Computed values

compound	space group	functional	real permittivity ε′ at 633 nm	imaginary relative permittivity (2nk) at 633 nm
Zr2Se2S	C2/c	DFT (r2SCAN)	2.4	6.4
Ca5Ag3	I4/mcm	DFT (r2SCAN)	-11	6.3
Sc2AsS	P63/mmc	DFT (r2SCAN)	4.5	6.2
MoNiSi (molybdenum nickel silicide)	P21/m	DFT (r2SCAN)	3.4	23
YIr2Ga2	I4/mmm	DFT (r2SCAN)	2.6	20
CaLaGa	P63/mmc	DFT (r2SCAN)	1.2	23
quaternary Heusler GaNiCoMn	-	DFT (r2SCAN)	9.8	24
Y5Sn11	Immm	DFT (r2SCAN)	-8.3	23
Y-Mg-Cu compound YMg2Cu9	P63/mmc	DFT (r2SCAN)	-13	8.4
Sc-Co-Sn compound Sc2Co2Sn	Immm	DFT (r2SCAN)	2.9	20
ScZrInGa	P4mm	DFT (r2SCAN)	5.1	19
Y3Bi2Se (yttrium bismuth selenide)	P-3m1	r²SCAN+rVV10	11	11
Ni-Al compound Ni4Al11	P-1	DFT (r2SCAN)	-9.1	29
V-Rh compound V13Rh3	Amm2	DFT (r2SCAN)	-5.4	29
NiRh6Ir5	Cmmm	DFT (r2SCAN)	-33	37
Ni-Rh-Bi compound NiRhBi2	P-3m1	DFT (r2SCAN)	-6.7	15
Sc-Rh compound Sc5Rh3	P63/mcm	DFT (r2SCAN)	-0.04	18
Ca3LaAu4	Im-3m	DFT (r2SCAN)	-9.1	9.2
V4Cr3Co	Pmmm	DFT (r2SCAN)	11	27
Mg-Ti-Zn compound MgTi4Zn5	P4/mmm	DFT (r2SCAN)	-0.18	20
V-Co-Ga compound V2Co9Ga	P4/mmm	DFT (r2SCAN)	-11	41
ZrAl2Si	I-4m2	DFT (r2SCAN)	17	27
La3Ni7Al2	R-3m	DFT (r2SCAN)	-3.1	22
La-Pt-Bi compound LaPtBi2	P4/nmm	r²SCAN+rVV10	-4.2	13